When the (001) surface plane of triclinic MnIr₂Ni₆ (P-1, no. 2) (10.8 Å thick) is calculated with r2SCAN (remark: not the ground state), the surface energy is 2.5 J/m².
When Co_Mn in tetragonal MnFeRh₄Al₂ (P4/mmm, no. 123) (sublattice concentration 1/4) is calculated with PBEsol, the energy of substitution is 0.8 eV.
We ran PET-OMAD-S (machine-learned potential) on Re_Mo in tetragonal MoCoNi₂Si₅ (I-4m2, no. 119) (sublattice concentration 1/5) and found that its energy of substitution is 0.5 eV.
We ran HSE06+D3(BJ) on monoclinic VPt₃S₂Se₆ (Pm, no. 6) and found that its net spin moment is 0.1 μB per atom.
We ran HSE06 on Ge substituting for Sn in BeAg2SnS4 (I-4) (1 in 4) and found that its computed largest gap near EF is 2.234 eV and its computed electronic gap between occupied and empty levels is 2.234 eV.
We ran r2SCAN on the (010) surface plane of orthorhombic Sr₃Al₂Ge₂ (Immm, no. 71) (12.0 Å thick) and found that its vacuum work function is 3.4 eV.
We ran PET-OMat-S (machine-learned potential) on monoclinic ZrTiSiGe (Pm, no. 6) (remark: without LO-TO splitting) and found that its highest-frequency Γ mode without LO–TO splitting is 358 1/cm.
We ran HISS on orthorhombic Ta₁₁W (Cmmm, no. 65) and found that its computed Eg is 0.0 eV.